Computed values

1. the aqueous equilibrium [TiO(H2O)5]²⁺ + C2H2O4 ⇌ [TiO(C2H2O4)(H2O)4]²⁺ + H2O, ligand, in any protonation state: oxalate: DLPNO-CCSD(T)/CBS//B3LYP-D4 plus ωB97M-V/SMD solvation with no outer waters (remark: not checked against measurements, and ωB97M-V/SMD's mean absolute error on binding constants is 8.1 log units) log K at 25 °C -5.6
2. reaction [SiO2(OH)2]²⁻ + C4H6O6 ⇌ [Si(C4H3O6)(OH)3]²⁻ + H2O in aqueous solution, ligand, in any protonation state: L-tartrate: PBE0-D3(BJ)/SMD//B3LYP-D4 with no outer waters (remark: not checked against measurements, and ωB97M-V/SMD's mean absolute error on binding constants is 8.1 log units) log K at 25 °C 30.4
3. aqueous complexation of [GeF(OH)3(H2O)] by HF to produce [GeF2(OH)2(H2O)2]: PBE0-D3(BJ)/SMD//B3LYP-D4 with no outer waters (remark: not checked against measurements, and ωB97M-V/SMD's mean absolute error on binding constants is 8.1 log units) log K at 25 °C -0.2
4. ligand-exchange equilibrium [AsO2(OH)2]⁻ + C4H6O6 ⇌ [As(C4H3O6)(OH)3]⁻ + H2O in water, ligand, in any protonation state: L-tartrate: r2SCAN-D4/SMD//B3LYP-D4 with 12 explicit outer waters (remark: not checked against measurements, and ωB97M-V/SMD's mean absolute error on binding constants is 1.8 log units) log K at 25 °C -1.4
5. the aqueous equilibrium [AsO2(OH)2]⁻ + H3PO4 ⇌ [As(HPO4)(OH)4]⁻, ligand, in any protonation state: phosphate: DLPNO-CCSD(T)/CBS//B3LYP-D4 plus ωB97M-V/SMD solvation with no outer waters (remark: not checked against measurements, and ωB97M-V/SMD's mean absolute error on binding constants is 8.1 log units) log K at 25 °C -1.9
6. ligand-exchange equilibrium [WO2F3(H2O)]⁻ + HF ⇌ [WOF4(OH)]⁻ + H2O in water: PBE0-D3(BJ)/SMD//B3LYP-D4 with no outer waters (remark: not checked against measurements, and ωB97M-V/SMD's mean absolute error on binding constants is 8.1 log units) log K at 25 °C 2.9
7. the aqueous equilibrium [Zr(OH)4(H2O)2] + C3H4O4 ⇌ [Zr(C3H2O4)(OH)2(H2O)3] + H2O, ligand, in any protonation state: malonate: LC-ωPBE-D3(BJ)/SMD//B3LYP-D4 with no outer waters (remark: not checked against measurements, and ωB97M-V/SMD's mean absolute error on binding constants is 8.1 log units) log K at 25 °C 9.0
8. aqueous equilibrium [NbO(OH)4(H2O)]⁻ + C3H4O4 ⇌ [NbO(C3H2O4)(OH)2(H2O)]⁻ + 2 H2O, ligand, in any protonation state: malonate: DLPNO-CCSD(T)/CBS//B3LYP-D4 plus ωB97M-V/SMD solvation with no outer waters (remark: not checked against measurements, and ωB97M-V/SMD's mean absolute error on binding constants is 8.1 log units) log K at 25 °C 13.8